formula & system & functional & remark & initial-state C 1s binding-energy shift from the perfect crystal (mean over 2 atoms 2.5 Å from the defect's centre) [eV] & initial-state C 1s binding-energy shift from the perfect crystal (one atom 2.9 Å from the defect's centre) [eV] & initial-state C 1s binding-energy shift from the perfect crystal (mean over 2 atoms 3.0 Å from the defect's centre) [eV] & initial-state C 1s binding-energy shift from the perfect crystal (mean over 2 atoms 3.1 Å from the defect's centre) [eV] & initial-state C 1s binding-energy shift from the perfect crystal (one atom 3.7 Å from the defect's centre) [eV] & initial-state C 1s binding-energy shift from the perfect crystal (one atom 3.9 Å from the defect's centre) [eV] \\
\hline
4H-silicon carbide & nearest-neighbor $\mathrm{Sc_{Si}}$–$\mathrm{F_{C}}$ pair, 4H polytype, charge 0, on the C site with 4 Si at 1.89 Å and the Si site with 4 C at 1.89 to 1.90 Å & r²SCAN & such values missed their lab check & -0.79 & -0.91 & -0.02 & 0.48 & 0.17 & 0.25 \\